Within HSE06-D3(BJ)//r2SCAN+rVV10 with a ωB97M-V cluster correction, the etch step (*O)3Si(CH3) + HF(g) + NH3(g) → (*O)2SiF(CH3) + *OH + NH3(g) (HF breaking the Si-O back bond, with NH3 as the proton's relay) on α-cristobalite SiO2(101) with 4.9 Si-CH3 per nm² (1.63 nm² cell) (remark: r2SCAN+rVV10 missed its lab check on barriers; the saddle may be that of another motion) is found to have a forward barrier from the adsorbed state of 1.18 eV, a ΔE‡ measured from the separated reactants of 0.28 eV, a transition-state energy relative to the adsorbed products of 0.37 eV and an overall energy barrier (largest increase from any state to a subsequent one, including desorption) of 1.18 eV.